Computed values

monoclinic NiCu7 in P2/m by v2-sregTM -> near-Fermi-level density of states (DOS, window half-width ≈ 0.4 eV) 0.438 states/eV per atom
(100) monoclinic YAgS2 surface in C2, 16.6 Å film by HISS -> calculated energy band gap 2.9 eV
monoclinic Ca4Ir4RuAu3 in P2/m by GGA-PBEsol -> polycrystalline longitudinal elastic wave velocity vl 4.244 km s⁻¹, vt (polycrystal) 2.166 km s⁻¹, Debye temperature from elastic constants 273.4 K
(110) tetragonal TiTaMo2 surface in P4mm, 11.1 Å film by EAM (force field) -> surface energy per unit area 1.9 J/m²
(010) monoclinic HfMnO4 surface in P2/c, 15.4 Å film by GGA-PBEsol (remark: not the ground state) -> ionisation energy 6.8 eV
diamond cubic Si in Fd-3m, (311) surface, 16.4 Å film, hydrogen-capped by HISS -> ionisation energy 5.4 eV
cubic Mn7Fe9 in Pm-3m, Cr(Fe) defect (next to 8 Fe), 1 in 18 by PBEsol+DMFT -> maximum dynamically screened moment of a d shell in the paramagnetic state 2.036 Bohr magnetons, highest instantaneous on-site magnetic moment of the d electrons 2.717 Bohr magnetons
Ta3Fe in Pm-3n, neutral Fe vacancy, 32-atom cell, Fe-rich by GGA-PBEsol -> formation energy 3.9 eV
(10-10) trigonal Cs2SnCl6 surface in P-3m1, 18.7 Å film by LDA (remark: doubtful: it includes the strain energy of another functional's geometry) -> surface energy per unit area 0.1 J/m²
triclinic MgZrZnSn in P-1 by r²SCAN -> calculated energy band gap 0.0 eV
orthorhombic BaAu2O2 in Fddd, Sr(Ba) defect, 1 in 6 by HSE -> calculated largest energy gap near the Fermi level 2.478 eV, calculated energy of the lowest unoccupied state relative to the highest occupied state 2.478 eV
CdO, (101) film, about 10 Å thick by HLE17 -> electron affinity 5.3 eV